Computed values

With r²SCAN+D3(BJ), we obtain for Sb2Se3S [Cm, No. 8] a heat of formation of -0.27 eV per atom.
With r²SCAN, we obtain for orthorhombic SrCuO2 a heat of formation of -1.92 eV per atom.
Calculations on PtPdV6SiGe3 [Pm] with PET-OMat-S (machine-learned potential) yield a heat of formation of -0.32 eV per atom.
Calculations on InGa3AsSb3 [R3m, No. 160] with r²SCAN+D3(BJ)-ATM yield a heat of formation of -0.22 eV per atom.